r2SCAN meta-GGA run on Y3Co (Pnma) finished: net spin moment = 0.0 Bohr magnetons per atom
vdW-DF3-opt2 run on MgLiBN₂ (I4̄m2, #119) finished: net spin moment = 0.0 Bohr magnetons per atom
r2SCAN meta-GGA run on lithium yttrium molybdenum oxide (LiYMo₂O₈) (P1̄, #2) finished: net spin moment = 0.0 Bohr magnetons per atom
r2SCAN meta-GGA run on Ac3RuIr2Sn3 (P-62m) finished: net spin moment = 0.0 Bohr magnetons per atom